Calculated properties

| formula | system | method | remark | result |
|---|---|---|---|---|
| a-Ga38.4Zn2O59.6 | - | r2SCAN+rVV10 | a learned potential made the glass | mean Z*_Ga 2.96 e; mean Z*_O -1.98 e; mean Z*_Zn 2.18 e |
| ZrW metallic glass (atomic ratio Zr:W = 73:27) | - | r²SCAN | a learned potential made the glass | harmonic cV at 100 K 0.159 J g⁻¹ K⁻¹; harmonic cV at 150 K 0.186 J g⁻¹ K⁻¹; harmonic cV at 200 K 0.198 J g⁻¹ K⁻¹; harmonic cV at 250 K 0.204 J g⁻¹ K⁻¹; harmonic cV at room temperature 0.207 J g⁻¹ K⁻¹; harmonic cV at 400 K 0.210 J g⁻¹ K⁻¹ |
| amorphous Sn52Ga29Mg19 oxide | - | r2SCAN+rVV10 | a learned potential made the glass | ρ 5.76 g/cc |
| a-TiO2 | point defect F_O | HSE06 | this method failed its lab check; a learned potential made the glass | standard deviation of the thermodynamic transition level ε(+1/0) with respect to the VBM, over sites 0.24 eV |
| amorphous Fe66B17C9Co8 | - | r²SCAN | a learned potential made the glass | harmonic cV at 100 K 0.228 J g⁻¹ K⁻¹; harmonic cV at 150 K 0.333 J g⁻¹ K⁻¹; harmonic cV at 200 K 0.399 J g⁻¹ K⁻¹; harmonic cV at 250 K 0.442 J g⁻¹ K⁻¹; harmonic cV at room temperature 0.470 J g⁻¹ K⁻¹; harmonic cV at 400 K 0.504 J g⁻¹ K⁻¹ |
| a-Zr19.3Ta7.4Ge5.5O67.9 | - | r²SCAN | a learned potential made the glass | static dielectric constant 19.784 |
| amorphous Si93Zr7 oxynitride with 62% N | - | r2SCAN+rVV10 | a learned potential made the glass | κ_min (Cahill-Pohl, 300 K) 1.4 W/mK; high-T Cahill-Watson-Pohl minimum thermal conductivity 2.0 W/mK; speed of sound (longitudinal) 8.56 km/s; transverse speed of sound 4.90 km/s |
| amorphous Zn51Sn28Ga21 oxide | - | r2SCAN+rVV10 | a learned potential made the glass; this method failed its lab check; its conductivities tend to be low | kAF (T = 300 K) 0.816 W/mK; thermal diffusivity (300 K) 0.310 mm²/s |